Simulation summary

With HSE06, we obtain for Fe8MnSi15 (I4mm) a density of states within about 0.4 eV of the Fermi energy of 0.107 states/eV per atom, a degree of spin polarisation around EF of 29.77 % and a largest atomic spin magnetic moment of 3.933 Bohr magnetons.

Calculations on Na(Ca) in cubic CaAgCu4 (F-43m) (1 out of 4) with HSE06 yield a density of states within about 0.4 eV of the Fermi energy of 0.280 states/eV per atom.

Calculations on a nanosheet of RhGaSe3 with HSE12s yield a conduction band minimum below the vacuum level of 4.43 eV.

Calculations on a (0001)-cut slab of Ca2Mg4Zn (around 15 Å in thickness, indices relative to the ordered structure's axes, outermost Mg exchanged for Li) with GGA-PBEsol yield a computed energy gap of 0.00 eV.